DFT results

DFT-r2SCAN run on YbVO4 [I41/amd] finished: ΔHf = -3.1 eV/atom
DFT-HSE06 run on KH [Fm-3m] finished: ΔHf = -0.2 eV/atom; vs expt.: formation enthalpy = -57.7 kJ/mol, or -0.299 eV/atom (rock-salt, 298 K)
LAK run on tetragonal Tl6SI4 [P4/mnc] finished: ΔHf = -0.8 eV/atom; vs expt.: formation enthalpy = -595.1 kJ/mol, or -0.5607 eV/atom (298 K, EMF)
DFT-r2SCAN run on tolbachite (CuCl2) finished: ΔHf = -0.8 eV/atom; vs expt.: formation enthalpy = -220.1 kJ/mol, or -0.7604 eV/atom (298 K)
vdW-DF3-opt2 run on filled skutterudite CeRu4P12 finished: ΔHf = -0.7 eV/atom
revPBE run on orthorhombic Ca10Ge16B6O51 [Pba2] finished: ΔHf = -2.1 eV/atom
DFT-HSE06 run on orthorhombic BiNbO4 [Pnna] finished: ΔHf = -2.1 eV/atom
r2SCAN+rVV10 run on orthorhombic Rb2CuVS4 [Fddd] finished: ΔHf = -1.2 eV/atom
DFT-r2SCAN run on tetragonal LaAgSb2 [P4/nmm] finished: ΔHf = -0.9 eV/atom
vdW-DF2 run on orthorhombic Tm2ZnS4 [Pnma] finished: ΔHf = -1.9 eV/atom
DFT (LDA) run on orthorhombic SbSeI [Pnma] finished: ΔHf = -0.3 eV/atom; vs expt.: formation enthalpy = -22.3 kcal/mol (vapour pressure measurement)
LAK run on monoclinic ThC2 finished: ΔHf = -0.3 eV/atom; vs expt.: formation enthalpy = -122.2 kJ/mol (monoclinic, 298 K)